First-principles data

rev-vdW-DF2 predicts that HfPtS8Zr2 in #10 has a hole mass (harmonic mean over directions) of 0.911 m_e. DFT-HSE06 gives Co7Hf2 in #12 (remark: doubtful: it relaxed to a cell whose proportions differ from the given one's by over 8%) a calculated band gap of 0.0 eV. DFT-r2SCAN predicts that Ba6AlBiSb in P-6 has a lattice constant a of 9.205 Å, a lattice constant c of 5.372 Å, a density of 4.978 g/cm³ and a mean distance to the nearest neighbour of 3.607 Å. MACE-MPA-0 (machine-learned potential) gives C3Cr2Ta2 in #12 (remark: without LO-TO splitting) a top optical phonon of 673 cm-1. PET-OMat-S (machine-learned potential) predicts that Fe6InSb in #123 ((001) in-plane biaxial strain of +3.6%, no out-of-plane cell relaxation) has an energy relative to the unstrained cell of 25.19 meV/atom and a mean in-plane stress, positive in tension of 7.273 GPa. SCAN+rVV10 gives Fe2O6Y in #162 an energy of formation of -2.2 eV/atom. DFT-PBEsol gives FeH3Na in #194 (up-down-up-down spin configuration) a mean distance to the nearest neighbour of 1.854 Å. DFT-r2SCAN gives tetragonal RuTa (at p = 4 GPa) a change in volume of -1.432 %. DFT (LDA) gives B2FeOs2Zr in #65 (parallel magnetic moments) a density of states within about 0.4 eV of the Fermi level of 0.742 states/eV per atom, a spin polarisation near the Fermi level of -17.78 % and a largest spin moment on one atom of 1.118 μB. rigid-ion Morse (force field) gives GeMg2O6Si in #1 (-1.5% strain applied along the [001] axis) (remark: doubtful: it relaxed to a cell whose proportions differ from the given one's by over 8%) an energy relative to the unstrained cell of 1.100 meV/atom and a uniaxial stress, positive in tension of -2.217 GPa. HSEsol predicts that Ag2CoSnS4 in I-4 (+1% biaxial strain in the (001) plane, other dimensions held) has a calculated band gap of 1.8 eV. rev-vdW-DF2 predicts that S3SeSn2 in #12 ((001) in-plane biaxial strain of +2%, no out-of-plane cell relaxation) (remark: doubtful) has a mean electron mass of 0.42 m_e.